First-principles data

vdW-DF-cx run on Al5Co2 in #194, gallium substitutional on aluminum (GaAl) (next to 10 Al and 3 Co), 1 of 20 replaced (remark: doubtful: it includes the strain energy of another functional's geometry) finished: substitution energy = 0.22 eV
r2SCAN+rVV10 run on InGaZnO4 in R3m, B substituting for Zn, 1 in 4 finished: substitution energy = 0.19 eV
LDA run on fergusonite yttrium orthoniobate in #15, selenium substitutional on niobium (SeNb), 1 of 4 replaced (remark: doubtful: it includes the strain energy of another functional's geometry) finished: substitution energy = 8.71 eV
rev-vdW-DF2 run on InN6Sc3Y2 in #47, cadmium substitutional on indium (CdIn), 1 of 4 replaced (remark: doubtful: it includes the strain energy of another functional's geometry) finished: substitution energy = 0.97 eV
PBEsol run on NiPdSb in #216, silicon substitutional on antimony (SiSb), 1 of 8 replaced finished: substitution energy = 0.35 eV
BEEF-vdW run on InN7Sc5Y in #160, lead substitutional on scandium (PbSc) (site 2 of 5), 1 of 15 replaced (remark: doubtful: it includes the strain energy of another functional's geometry) finished: substitution energy = 7.00 eV
BEEF-vdW run on Ag6GaSn in #123, lead substitutional on silver (PbAg) (next to 8 Ag and 4 Ga), 1 of 24 replaced (remark: doubtful: it includes the strain energy of another functional's geometry) finished: substitution energy = 0.50 eV
MACE-MPA-0 (machine-learned potential) run on ordered In0.2Ga0.8N in #44, oxygen substitutional on nitrogen (ON) (next to 2 Ga and 2 In), 1 of 15 replaced finished: substitution energy = -2.53 eV
r2SCAN run on Hf4InN3 in #194, phosphorus substitutional on nitrogen (PN) (site 2 of 2), 1 of 18 replaced (remark: doubtful) finished: substitution energy = 2.64 eV
r2SCAN+rVV10 run on BiF6Mo in #148, antimony substitutional on bismuth (SbBi), 1 of 4 replaced finished: substitution energy = 0.88 eV
r2SCAN+SOC run on Nb5Se4 in #87, bismuth substitutional on niobium (BiNb) (7-fold site), 1 of 15 replaced (remark: doubtful: it includes the strain energy of another functional's geometry) finished: substitution energy = 3.93 eV
r2SCAN+D3(BJ) run on C4NNb5 in #166, sulfur substitutional on nitrogen (SN), 1 of 4 replaced (remark: doubtful: it includes the strain energy of another functional's geometry) finished: substitution energy = 1.30 eV
SevenNet-l3i5 (machine-learned potential) run on HfSe8Ta2Zr in #8, niobium substitutional on tantalum (NbTa) (site 2 of 2), 1 of 4 replaced (remark: doubtful: it includes the strain energy of another functional's geometry) finished: substitution energy = -0.03 eV
SevenNet-l3i5 (machine-learned potential) run on La5Mg4Sr in #123, calcium substitutional on lanthanum (CaLa) (8-fold site), 1 of 20 replaced (remark: doubtful: it relaxed to a cell whose proportions differ from the given one's by over 8%) finished: substitution energy = 0.05 eV
r2SCAN run on Al2Sc9Zr in #123, tin substitutional on aluminum (SnAl), 1 of 4 replaced finished: substitution energy = -0.84 eV
PBEsol run on Ba2P in #64, selenium substitutional on phosphorus (SeP), 1 of 8 replaced finished: substitution energy = -1.40 eV
HSE06 run on Al3As5In4P2 in #1, silicon substitutional on arsenic (SiAs) (site 2 of 5), 1 of 10 replaced (remark: doubtful: it includes the strain energy of another functional's geometry) finished: substitution energy = 2.12 eV
MACE-MPA-0 (machine-learned potential) run on Al4Ca2IrPt3 in #21, gallium substitutional on aluminum (GaAl) (site 1 of 3), 1 of 12 replaced finished: substitution energy = 0.39 eV
MACE-MPA-0 (machine-learned potential) run on AgInPdZn in #216, gold substitutional on zinc (AuZn), 1 of 8 replaced finished: substitution energy = -0.06 eV
HSE06 run on AsSbSnZn in #9, mercury substitutional on zinc (HgZn), 1 of 8 replaced (remark: doubtful: it includes the strain energy of another functional's geometry) finished: substitution energy = 0.65 eV
PBEsol run on V2MoMn in P4/mmm, Fe substituting for Mn, 1 in 8 finished: substitution energy = 0.10 eV
MACE-MPA-0 (machine-learned potential) run on RbAg3Se2 in P-3m1, Br substituting for Se, 1 in 12 finished: substitution energy = 0.24 eV
HSE06 run on δ-tungsten mononitride, arsenic substitutional on nitrogen (AsN), 1 of 18 replaced (remark: doubtful: the cells may differ in a second way, such as a distortion that only some of them made, so their differences needn't come from the stated change) finished: substitution energy = 2.82 eV
HSE06 run on Au13Cu2 in #2, zinc substitutional on gold (ZnAu) (site 6 of 7), 1 of 26 replaced finished: substitution energy = -0.62 eV
PBEsol+D3(BJ) run on Al3As6BIn2 in #8, germanium substitutional on indium (GeIn) (site 2 of 2), 1 of 6 replaced (remark: doubtful: it includes the strain energy of another functional's geometry) finished: substitution energy = 0.73 eV
r2SCAN+D3(BJ) run on Bi2Cl2STe in #156, oxygen substitutional on chlorine (OCl) (site 1 of 2), 1 of 8 replaced finished: substitution energy = 1.19 eV
GAM run on Si (elemental silicon) in #206, substitutional cobalt dopant (CoSi), 1 of 64 replaced (remark: doubtful) finished: substitution energy = 1.42 eV
LDA run on zinc-blende cadmium monosulfide in #216, germanium substitutional on sulfur (GeS), 1 of 16 replaced (remark: doubtful: it includes the strain energy of another functional's geometry) finished: substitution energy = 4.02 eV
PET-MAD-S 1.6 (machine-learned potential) run on AlAu2Ca in #166, strontium substitutional on calcium (SrCa), 1 of 8 replaced finished: substitution energy = 0.04 eV
BEEF-vdW run on As2In4NP in #25, aluminum substitutional on indium (AlIn) (next to 1 N), 1 of 16 replaced (remark: doubtful: it includes the strain energy of another functional's geometry) finished: substitution energy = -1.07 eV
rVV10 run on ordered In0.5Ga0.5Se in #187, tin substitutional on gallium (SnGa) (next to 1 In and 3 Se), 1 of 12 replaced finished: substitution energy = 0.95 eV
PET-OMat-S (machine-learned potential) run on BaSe4Sn2Sr in #10, bismuth substitutional on tin (BiSn) (site 1 of 2), 1 of 8 replaced finished: substitution energy = 0.76 eV